PET-MAD gives the Ge₂Mn₂Th(001) surface in I4/mmm an energy of the CH₄ dissociation transition state, optimised and evaluated with a machine-learned interatomic potential of 0.48 eV, a MLIP molecular adsorption energy of CH₄ (MLIP-relaxed structures) of -0.48 eV and a CH₄ dissociation final-state energy E_FS (adjacent fragments, ML potential energies and geometries) of 0.13 eV.
DFT (r2SCAN) gives GaO₃Tm in P-3c1 an area-averaged γ of the equilibrium crystal shape (ECS) of 1.30 J/m², a surface area fraction of the dominant form on the equilibrium crystal shape of 51 %, a flatness of the crystal's equilibrium form of 1 and an E_f of a 5 nm nanoparticle of -2.935 eV atom⁻¹.
HSE06+D3 gives bismuth chloride in Cmcm a magnetic moment per atom of 0.00 μB per atom.
HSE06+D3 gives IInO₅ in C2/m a theoretical minimum vertical gap between the valence and conduction bands of 3.71 eV, a mass density of 5.38 g cm⁻³ and a ΔE vs. competing phases of 213 meV per atom.
r2SCAN+U, scaled to measurement predicts that magnesium thioaluminate in I-4 has a photoluminescence (PL) emission energy of divalent manganese from r2SCAN with a Hubbard U correction of 2.17 eV.
hybrid DFT (HSE06) gives antimony oxychloride in P2₁/c a theoretical minimum vertical gap between the valence and conduction bands of 4.43 eV.
r2SCAN+rVV10 gives ordered Li₂Hg₀.₂₅Cd₀.₇₅Cl₄ in Pm a theoretical band-gap energy of 2.90 eV.
PBEsol predicts that MoS2: monolayer MoS2 with 2 Ni and 1 Re added, and 1 Mo and 1 S removed, structure beb0ce has a ΔE vs. initial structure of 0.17 eV.
DFT (PBEsol) gives the (110) GaAs substrate covered with 3 atomic planes of BeTe followed by Ti a log10 DOS at mid-gap of 13.10 per eV and cm² and a work per unit area to separate the interface into two free surfaces of 0.929 J/m².
r2SCAN predicts that MoTe2, doped with 10^20.52 cm⁻³ Nb, grown at 800 °C with anion share 0.6 (remark: an upper limit) has a common logarithm of the compensating charge per cubic centimetre of 12.
band alignment in G0W0 (on r2SCAN's bands) gives the Be₉Br₂Se₂Te₆(001) surface in P-4m2 an ionization energy (G0W0) of 6.54 eV and an electron affinity χ of the lowest-energy surface from G_0W_0 of 3.23 eV.
rev-vdW-DF2 gives ILuS in Pmmn a magnetic moment per atom of 0.00 μB per atom.
DFT (r2SCAN) predicts that Na9Li19Si7O28 in P1 has a cell volume per atom of 10.3 Å3/atom.
LDA gives the cation-first junction between AlSb and underlying GaSb held at +0.9% strain (remark: positive if it keeps its carrier in the second material) a valence-band lineup of 0.425 eV and a conduction band discontinuity of 1.00 eV.
DFT (r2SCAN) gives the AlCuGe(0001) surface in R-3m a specific surface energy of 0.56 J/m².
RPBE predicts that Os(0001) with a lattice strain of +2% (400 °C, 100 Pa) has a minimum exchange energy with the second layer of 0.00 eV, a ΔE‡(O + H) of 1.67 eV and an E_act for OH + H of 0.86 eV.